DFT results

| crystal | symmetry | system | theory | remark | result |
|---|---|---|---|---|---|
| Mg3TeSe2 | No. 71 | - | PBEsol | - | volume per atom 22.1 Å3/atom |
| Mo2Ru7Co | P3m1 | - | OFR2 | - | DOS within ~0.2 eV of EF 0.963 states/eV per atom; spin polarisation near the Fermi level -2.60 %; largest local magnetic moment (spin contribution) 1.017 Bohr magnetons |
| MoAl4 | No. 87 | - | PBEsol | - | DOS within ~0.2 eV of EF 0.514 states/eV per atom |
| brownmillerite Ba2In2O5 | - | +0.5% biaxial strain in the (001) plane | r2SCAN | - | longest O–X distance (X = first-shell neighbor) 2.333 Å; strain perpendicular to the (001) plane -0.418 % |
| C18H10Cl2 | No. 2 | at 2 GPa | HISS | - | calculated smallest valence-to-conduction band gap at the same k-point 1.781 eV; directionally averaged hole effective mass (harmonic mean) 2.187 m_e |
| CeSF | No. 129 | +0.75% biaxial strain in the (001) plane | HSE06 | - | largest local magnetic moment (spin contribution) 0.975 Bohr magnetons |
| TiS | No. 187 | at 4 GPa | r2SCAN | - | relative volume change -2.531 % |
| NaRhF6 | No. 148 | +1% biaxial strain in the (0001) plane, other dimensions held | r2SCAN | - | DOS within ~0.2 eV of EF 0.692 states/eV per atom; spin polarisation near the Fermi level -100 %; largest local magnetic moment (spin contribution) 1.232 Bohr magnetons; half-trace of the in-plane stress tensor (compression negative) 0.280 GPa |
| SnMoS4 | P2/m | - | rVV10 | without LO-TO splitting | highest-frequency Γ mode without LO–TO splitting 328 cm⁻¹ |
| HfZr7C4O | No. 160 | - | r2SCAN | - | bulk modulus B0 157 GPa |
| HfPdMn | No. 107 | - | TM | - | magnetic moment 0.00 μB/atom |
| Pd3Te8 | R-3 | - | MACE-MPA-0 (machine-learned potential) | without LO-TO splitting | highest-frequency Γ mode without LO–TO splitting 152 cm⁻¹ |
| PbPtO4 | No. 109 | - | HSE06 | - | calculated energy gap 1.99 eV |
| Föppl-structure LiO | - | +0.75% uniaxial strain along [1-100] | PBEsol | doubtful | directionally averaged hole effective mass (harmonic mean) 2.462 m_e |
| Ba3SrFe2Se9 | No. 156 | at 1.5 GPa | r2SCAN | not the ground state | volume per atom 28.5 Å3/atom |
| SiC2N4 | No. 224 | +2% biaxial strain in the (001) plane | vdW-DF2 | - | energy relative to the unstrained structure -0.926 meV/atom; half-trace of the in-plane stress tensor (compression negative) -0.398 GPa |